Computed values

Within DFT-r2SCAN, orthorhombic O13 V6 (0 0 1) in #69 is found to have a work function Φ of 5.26 eV.